Simulation summary

formula; symmetry; system; theory; remark; result
VSi2; P6_222, #180; randomly placed interstitial O atoms, 5.8 per 100 host sites, ferromagnetic initial configuration; PBEsol; "the interstitials may not be on their most stable site; not fully relaxed"; "closest O···O contact 2.20 angstrom; shortest O–V distance 1.84 angstrom; shortest O–Si distance 1.64 angstrom; closest V···V contact 2.64 angstrom; shortest V–Si distance 2.36 angstrom; closest Si···Si contact 2.32 angstrom"
CCCHCHCC* → CCHCHCC* + C* on Rh(100); -; -; rev-vdW-DF2; this method missed its lab check; activation barrier relative to the adsorbed reactant 1.32 eV
reaction Ir(MeCp)(cod)* → Ir(cyclo[CCH2CH2CHCHCH2CH2CH])(MeCp)* + H* on Ir(111) precovered with 5.0 O per nm²; -; 1.61 nm² cell, cod: 1,5-cyclooctadiene; rev-vdW-DF2; this method missed its lab check on clean surfaces' barriers; activation barrier relative to the adsorbed reactant 0.93 eV
amorphous In-Ga-Zn oxide (In:Ga:Zn = 4:1:1); -; "Zn atom (neighbours O at 1.91, 1.97 and 1.99 Å; H at 1.73 Å; nearest metal In at 2.95 Å; 1.73 Å from the defect) at interstitial H (charge -1; as H on metal; nearest metals Zn at 1.7 Å, In at 1.9 Å, In at 3.1 Å, Zn at 3.2 Å and In at 3.2 Å)"; r2SCAN; "such values missed their lab check; a learned potential made the glass; usually not the lowest form at this charge"; "zinc-67 quadrupolar coupling C_Q -19.6 MHz; EFG tensor asymmetry 0.73"